Simulation summary

crystal  case  functional  remark  result
a-Ga-Zn-O (cation ratio Ga:Zn = 5:1)  O atom (of those within 4 Å) whose 1s level changes most at an O vacancy holding one H (charge +1)  HSE06 on r2SCAN geometries  such values missed their lab check; a learned potential made the glass; some sites include a lasting rearrangement of the glass  absolute value of C_Q(¹⁷O), averaged over 24 sites 5.24 MHz; ¹⁷O C_Q magnitude (min of 24 sites) 3.00 MHz; ¹⁷O C_Q magnitude (max of 24 sites) 6.96 MHz; 1σ spread in the magnitude of C_Q(¹⁷O) across 24 sites 0.94 MHz; 9-site mean of the magnitude of C_Q = eQV_zz/h for O-17 bound to 2 Ga and 1 Zn 5.24 MHz; size of the quadrupole coupling C_Q of ¹⁷O, mean over the 12 sites where it's bonded to 3 Ga 5.48 MHz
amorphous indium gallium zinc oxide with an atomic ratio of In:Ga:Zn = 3:1:1  hydroxyl's O at interstitial H (charge +1)  r2SCAN  such values missed their lab check; a learned potential made the glass; some sites aren't minima in HSE06; some sites include a lasting rearrangement of the glass  absolute value of C_Q(¹⁷O), averaged over 32 sites 5.37 MHz; ¹⁷O C_Q magnitude (min of 32 sites) 3.30 MHz; ¹⁷O C_Q magnitude (max of 32 sites) 6.94 MHz; 1σ spread in the magnitude of C_Q(¹⁷O) across 32 sites 0.93 MHz; 5-site mean of the magnitude of C_Q = eQV_zz/h for O-17 bound to 2 In and 1 Zn 5.70 MHz; size of the quadrupole coupling C_Q of ¹⁷O, mean over the 13 sites where it's bonded to 3 In 5.27 MHz